Simulation summary

r2SCAN gives orthorhombic Au2Ir3Te9 (space group Cmcm) a net spin moment of 0.00 Bohr magnetons per atom.